{"formula": "bare (110)-oriented W", "case": "band of the symmetric Si-C stretch of CH3 bonded to Si and W (one mode per cell) at the reacting site after the step SiMe3(NMe2) → SiMe3* + NMe2*, simulation cell of 1.1 nm²", "xc": "r²SCAN+rVV10", "remark": "such values missed their lab check in r2SCAN+rVV10; the product may have lower forms", "harmonic wavenumber [cm-1]": 594, "harmonic wavenumber with D in place of H [cm-1]": 556}
{"formula": "wurtzite AlN", "sg": "P63mc", "case": "Si on Al's site next to a vacancy of N, charge -1, spin 1/2, about Cs symmetry, nucleus: Al with 4 N at 1.86 to 1.90 Å, 5.24 Å from the atom with the most spin, mean of 2 alike", "xc": "DFT-HSE06", "remark": "the isotropic part lacks core polarization", "isotropic ²⁷Al hyperfine coupling a [MHz]": 28.3, "axial ²⁷Al hyperfine coupling b (A∥ = a + 2b) [MHz]": 1.71}
{"formula": "reaction 19 Mo2N(s) + Mo(N(CH3)2)4(g) → 8 Mo2C(s) + 23 MoN(s) + 12 H2(g)", "xc": "RPBE//rev-vdW-DF2", "remark": "this method missed its lab check, putting depositions too far uphill", "electronic reaction energy [eV]": -2.46, "reaction free energy with each gas at 1 bar (200 °C) [eV]": -9.83, "reaction free energy with each gas at 1 bar (300 °C) [eV]": -10.81, "reaction free energy with each gas at 1 bar (400 °C) [eV]": -11.79}
{"formula": "the first transition state in the aqueous cleavage of the Si-C bond of Si(OH)2F-CH3 (a cluster model of a low-k organosilicate) by NH2O⁻", "case": "3 further explicit waters, etchant at 1 mol/L, associative path; at this point: Si-O forms", "xc": "ωB97M-V/SMD//B3LYP-D4", "Si-C Wiberg bond order (bond to the leaving group)": 0.78, "intrinsic atomic orbital charge on the central Si [e]": 1.86, "intrinsic atomic orbital charge on the leaving C [e]": -0.95, "Si-O Wiberg bond order (forming bond)": 0.12}
{"formula": "beta-Si₃N₄", "sg": "P6₃/m", "case": "Si-site vacancy adjacent to a N-site vacancy, N site with Si coordination number 3 and average bond distance 1.74 Å, supercell moment 0 μB for charge -1, 1 μB for charge -2, metastable atomic arrangement for charge -2", "xc": "HISS", "remark": "a lower electronic state was found; one charge is never the lowest (negative U); the carrier moves to other atoms on the way, and a lower barrier may exist; one vibration describes it poorly; such barriers missed their lab check, and real ones can be far lower", "classical capture barrier from the configuration-coordinate curves (electron capture at charge -1) [eV]": 0.01, "Marcus capture barrier (electron capture at charge -1) [eV]": 0.01}
{"formula": "reaction Mo((CH3)3CN)2(N(CH3)2)2* → Mo((CH3)3CN)(N(CH3)2)2* + (CH3)3CN* on Mo(321) precovered with 3.0 N(CH3)2 per nm²", "case": "A = 1.67 nm²", "xc": "rev-vdW-DF2", "remark": "this method missed its lab check on clean surfaces' barriers; the saddle has no imaginary mode on a rigid slab; any barrier to entering the layer is left out", "energy of the transition state relative to the gas-phase reactant [eV]": 0.68}
{"formula": "zincite (ZnO)", "case": "S-on-O substitution adjacent to an Ag-on-Zn substitution, charge 0, nearly C3v symmetry, local vibrational mode: the 2nd highest of 3, in a phonon gap", "xc": "HSE06 at r²SCAN's lattice", "remark": "its lab check passed, but had no case like this", "harmonic wavenumber [cm-1]": 346}
{"formula": "amorphous InGaZnO4 of low density (5.24 g/cm³)", "case": "O atom (bonded to 1 Ga and 2 Zn; 3.42 Å from the defect) at interstitial H (charge -1; as a hydroxyl; nearest metals Zn at 2.6 Å, In at 2.7 Å, Ga at 3.4 Å, Ga at 3.5 Å and Zn at 3.6 Å)", "xc": "DFT-r2SCAN", "remark": "not checked against measurements; a learned potential made the glass; metals trap two of the electrons, and in HSE06 such forms are almost never as stable as charge +1; includes a lasting rearrangement of the glass; without the cell's charged background, about 0.2 eV higher per unit of positive charge; with the core hole its sign may differ", "initial-state O 1s binding-energy shift (relative to its element's mean in the defect-free film) [eV]": 0.15, "initial-state O 1s binding-energy shift (relative to the same atom without the defect) [eV]": 0.10}
{"formula": "monoclinic HfO₂", "sg": "P2₁/c", "case": "Sn-on-Hf substitution adjacent to a La-on-Hf substitution, charge 0, spin 1/2, about C1 symmetry, nucleus: O with 1 O at 2.14 Å and 3 Hf at 2.16 to 2.18 Å, with the most spin", "xc": "PBEsol on HSE06 geometries", "isotropic ¹⁷O hyperfine coupling a [MHz]": -42.1, "axial ¹⁷O hyperfine coupling b (A∥ = a + 2b) [MHz]": -76.7, "quadrupole coupling eQVzz/h of ¹⁷O [MHz]": -6.80, "net spin on the atom (in its Voronoi cell) [electrons]": 0.484}
{"formula": "germanium vacancy close to the Ge(001)/Al₂O₃ interface", "case": "interface 1, upper Ge (001) face/Al₂O₃, 3.3 Å on the Ge side, 4 Ge coordination at the site, EF = EV of Ge, vs. Ge", "xc": "DFT-HSE06", "remark": "one site in one model; its rebonding leaves an atom further out short of a bond; not converged with the cell's size; not checked against measurements", "formation energy (charge +1) [eV]": 2.16}
{"formula": "low-cristobalite SiO₂(101) carrying 4.9 single (Q³) SiOH groups per 100 Å²", "case": "reaction In-O-H* + InMe3 → In-O-InMe2* + CH4 (next cycle's ligand exchange; following O-H* + InMe3 → O-InMe2* + CH4 and then O-InMe2* + H2O → O-InMe(OH)* + CH4 and then O-InMe(OH)* + H2O → O-In(OH)2* + CH4; the grafted In is bonded to one O and one OH of the surface), simulation cell of area 1.63 nm²", "xc": "r²SCAN+rVV10", "remark": "not checked against measurements; the reference surface relaxed to a lower form; the starting fragment isn't quite the equation's", "adsorption energy before reaction (negative if bound) [eV]": -0.84}
{"formula": "Cu", "sg": "Fm-3m", "case": "Ag-P pair (Ag on Cu's site and P on Cu's site), 108-site supercell, 3.61 Å apart, on lattice sites 3.57 Å apart, sharing 4 host neighbours", "xc": "DFT-r2SCAN", "change in the relaxation volume on pairing [Å³]": -0.2, "largest displacement of a host atom [Å]": 0.08, "Bader charge of Ag [e]": -0.17, "shortest Ag-Cu distance [Å]": 2.58, "displacement of Ag off the lattice site [Å]": 0.03, "Bader charge of P [e]": -0.57}
{"formula": "wurtzite GaN", "case": "Ga-site vacancy adjacent to a Ca-on-Ga substitution, total spin moment of 1 μB in the -1 charge state and 2 μB in the -2 charge state, with a metastable structure in the -2 charge state", "xc": "DFT-r2SCAN", "remark": "one charge is never the lowest (negative U); the pair isn't bound at some charges; one charge would lose its carrier to a band; such values missed their lab check", "relaxation energy (charge -1, from the geometry of charge -2) [eV]": 0.90, "Huang Rhys factor (charge -1, from the geometry of charge -2)": 32, "effective phonon energy (charge -1, along the -1/-2 configuration coordinate) [meV]": 25, "effective phonon energy (charge -2, along the -1/-2 configuration coordinate) [meV]": 27, "emission width at 0 K (hole capture at charge -2) [eV]": 0.41}
{"formula": "InN(000-1) with adsorbed H", "case": "reaction CH3(g) + H* → CH4(g) (abstraction by a radical) at a surface N atom, three-quarters of the surface atoms H-terminated, A = 1.30 nm² per cell", "xc": "RPBE//r²SCAN+rVV10", "remark": "not checked against measurements", "adsorption energy before reaction (negative if bound) [eV]": 0.00, "reaction energy (from the separated reactants to the separated products) [eV]": -0.13, "reaction energy (from the separated reactants to the adsorbed products, before desorption) [eV]": -0.05, "desorption energy of the gaseous product [eV]": -0.08}
{"formula": "gaseous Pt(CO)2(py)", "case": "name: dicarbonyl(pyridine)platinum", "xc": "binary-encounter-Bethe (BEB) theory on G0W0 levels//ωB97X-D3(BJ)", "remark": "not checked against measurements", "electron-impact ionization rate coefficient (Maxwellian electrons, kT = 2 eV) [m³/s]": 1.3e-15, "electron-impact ionization rate coefficient (Maxwellian electrons, kT = 3 eV) [m³/s]": 8e-15, "electron-impact ionization rate coefficient (Maxwellian electrons, kT = 5 eV) [m³/s]": 4.3e-14, "electron-impact ionization rate coefficient (Maxwellian electrons, kT = 10 eV) [m³/s]": 2e-13}
{"formula": "AuAl₂", "sg": "Fm-3m", "case": "one S atom captured by the Al monovacancy, S coordination: 4 Au + 6 Al, incl. E_f of the Al vacancy, μ_S from S₂(g), μ_Al from elemental Al", "xc": "r²SCAN+rVV10 on rescaled r²SCAN geometries", "remark": "not checked against measurements", "solution energy (without zero-point energy) [eV]": 0.84, "solution energy (with zero-point energy from r2SCAN) [eV]": 0.85}